Computed values

compound & space group & case & method & remark & Nb-rich equilibrium activation enthalpy of diffusion via V_Nb, with its most stable site as the zero of energy [eV] & Q (V_Nb mechanism, equilibrium, N-rich, from the most stable site) [eV] \\
\hline
hexagonal NbN & No. 187 & scandium impurity atoms dissolved, Δμi ≤ 0 and vacancy E_f ≥ 0 as the only bounds on the rich limits, no limits from other compounds & optB86b-vdW on r²SCAN geometries & the same calculation in r2SCAN missed its lab check & 6.32 & 3.65 \\